Computed values

| Formula | System | Method | Remark | Result |
|---|---|---|---|---|
| amorphous form of Ga2O3 | Ga atom (bonded to 5 O; 3.63 Å from the defect) at an O vacancy (charge +2; the missing O was bonded to 2 Ga; nearest metals Ga at 2.4 Å, Ga at 2.7 Å, Ga at 3.0 Å, Ga at 3.3 Å and Ga at 3.5 Å) | HSE06 on r2SCAN geometries | such values missed their lab check; a learned potential made the glass; the sign means little, as η is near 1 | quadrupole coupling C_Q of ⁷¹Ga -19.2 MHz |
| amorphous mixed oxide of indium, gallium and zinc in the atomic proportions 1:2:1 | Ga atom (bonded to 4 O; 3.83 Å from the defect) at an O vacancy (charge +2; the missing O was bonded to 2 In and 1 Ga; nearest metals Ga at 2.0 Å, In at 2.0 Å, In at 2.9 Å, In at 3.4 Å and Ga at 3.5 Å) | r2SCAN | such values missed their lab check; a learned potential made the glass; includes a lasting rearrangement of the glass | quadrupole coupling C_Q of ⁷¹Ga -12.6 MHz; field-gradient asymmetry η 0.67 |
| amorphous mixed oxide of indium, gallium and zinc in the atomic proportions 1:4:1 | Ga atom (bonded to 4 O at 1.81 to 1.94 Å), pristine structure from quench run 1 | r2SCAN with semicore states | such values missed their lab check; a learned potential made the glass | quadrupole coupling C_Q of ⁷¹Ga 27.8 MHz |
| amorphous Ga-Zn oxide (Ga:Zn = 1:5) | Ga atom (bonded to 4 O; 3.03 Å from the defect) at an O vacancy holding one H (charge +1; as H on metal; the missing O was bonded to 2 Ga and 1 Zn; nearest metals Ga at 1.7 Å, Zn at 1.8 Å, Ga at 3.0 Å, Zn at 3.5 Å and Zn at 3.5 Å) | HSE06 on r2SCAN geometries | such values missed their lab check; a learned potential made the glass; includes a lasting rearrangement of the glass; the sign means little, as η is near 1 | quadrupole coupling C_Q of ⁷¹Ga -12.7 MHz |
| amorphous InGaZnO4 with a low mass density of 5.53 g cm⁻³ | Ga atom (bonded to 5 O; 2.85 Å from the defect) at interstitial H (charge -1; as a hydroxyl; nearest metals Zn at 2.6 Å, In at 2.8 Å, Ga at 2.9 Å, Ga at 2.9 Å and In at 3.1 Å) | r2SCAN | such values missed their lab check; a learned potential made the glass; it may ionize in a larger cell; metals trap two of the electrons, and in HSE06 such forms are almost never as stable as charge +1 | quadrupole coupling C_Q of ⁷¹Ga -16.0 MHz; field-gradient asymmetry η 0.74 |
| amorphous In-Ga-Zn oxide (In:Ga:Zn = 2:3:1) | Ga atom (neighbours O at 1.83, 1.86 and 1.89 Å; H at 1.62 Å; nearest metal Ga at 2.81 Å; 1.62 Å from the defect) at an O vacancy holding one H (charge -1; as H on metal; the missing O was bonded to 2 In, 1 Ga and 1 Zn; nearest metals In at 1.5 Å, In at 1.8 Å, In at 2.6 Å, In at 2.8 Å and Ga at 3.4 Å) | HSE06 on r2SCAN geometries | such values missed their lab check; a learned potential made the glass; metals trap two of the electrons, and in HSE06 such forms are almost never as stable as charge +1 | quadrupole coupling C_Q of ⁷¹Ga 15.7 MHz; field-gradient asymmetry η 0.82 |
| amorphous ternary oxide containing indium and gallium in a mole ratio of 1 to 1 | Ga atom (bonded to 4 O; 3.83 Å from the defect) at interstitial H (charge -1; as H on metal; nearest metals In at 1.9 Å, In at 2.3 Å, In at 2.7 Å, In at 3.2 Å and Ga at 3.4 Å) | LAK on r2SCAN geometries | such values missed their lab check; a learned potential made the glass; usually not the lowest form at this charge | quadrupole coupling C_Q of ⁷¹Ga 13.7 MHz |
| amorphous ternary oxide containing indium and gallium in a mole ratio of 1 to 2 | Ga atom (bonded to 4 O; to 5 O without the defect; 2.19 Å from the defect) at an O vacancy (charge 0; the missing O was bonded to 2 In and 2 Ga; nearest metals Ga at 1.8 Å, In at 1.8 Å, Ga at 2.2 Å, In at 2.8 Å and Ga at 3.5 Å) | r2SCAN | such values missed their lab check; a learned potential made the glass; includes a lasting rearrangement of the glass; the sign means little, as η is near 1 | quadrupole coupling C_Q of ⁷¹Ga 14.2 MHz; field-gradient asymmetry η 0.93 |
| amorphous ternary oxide containing gallium and zinc in a mole ratio of 1 to 1 | Ga atom (bonded to 4 O at 1.77 to 1.90 Å), pristine structure from quench run 2 | r2SCAN with semicore states | such values missed their lab check; a learned potential made the glass | quadrupole coupling C_Q of ⁷¹Ga -18.4 MHz |
| amorphous mixed oxide of indium, gallium and zinc in the atomic proportions 1:1:4 | Ga atom (bonded to 5 O; 3.62 Å from the defect) at an O vacancy (charge +2; the missing O was bonded to 1 In and 3 Zn; nearest metals Zn at 2.4 Å, Zn at 2.4 Å, Zn at 2.4 Å, In at 2.6 Å and Zn at 3.1 Å) | r2SCAN | such values missed their lab check; a learned potential made the glass; includes a lasting rearrangement of the glass | quadrupole coupling C_Q of ⁷¹Ga 20.1 MHz; field-gradient asymmetry η 0.76 |
| amorphous Ga-Zn oxide (Ga:Zn = 5:1) | Ga atom (bonded to 4 O; 3.63 Å from the defect) at interstitial H (charge +1; as a hydroxyl; nearest metals Ga at 2.5 Å, Zn at 2.6 Å, Ga at 2.8 Å, Ga at 3.4 Å and Zn at 3.5 Å) | HSE06 on r2SCAN geometries | such values missed their lab check; a learned potential made the glass; includes a lasting rearrangement of the glass | quadrupole coupling C_Q of ⁷¹Ga 29.6 MHz |
| amorphous mixed oxide of indium, gallium and zinc in the atomic proportions 1:3:2 | Ga atom (bonded to 5 O at 1.86 to 2.07 Å), pristine structure from quench run 5 | r2SCAN with semicore states | such values missed their lab check; a learned potential made the glass | quadrupole coupling C_Q of ⁷¹Ga 14.0 MHz |